DFT results

At the HSE06 hybrid DFT level, O vacancy with added N near the amorphous HfO2/amorphous InGaZn4O7 interface (0.2 Å into the amorphous HfO2 from interface 1) (remark: one site in one model; the passivant doesn't stay bonded at the defect; a nearby site is lower; a lower state of another sort isn't counted; includes a wider rearrangement of the stack; this method missed its lab check) shows a transition level above valence band of amorphous InGaZn4O7 (+5/+4) of 1.76 eV and a transition level above valence band of amorphous InGaZn4O7 (+5/+2) of 1.85 eV.
At the HSE06 hybrid DFT level, F_i point defect near the interface of a-Al2O3 on a-InGaZn4O7 (7.0 Å into the amorphous InGaZn4O7 from interface 1, bonded to 1 In + 1 Zn at charge +1, bonded to 1 In + 1 Zn at charge -1) (remark: one site in one model; involves a charge at which the stack's own anions bond to each other; this method missed its lab check) shows a transition level above valence band of amorphous InGaZn4O7 (+1/-1) of 1.28 eV, a transition level below conduction band of amorphous InGaZn4O7 (+1/-1) of 1.19 eV, a transition level above valence band of amorphous Al2O3 (+1/-1) of 0.93 eV and a transition level below conduction band of amorphous Al2O3 (+1/-1) of 4.50 eV.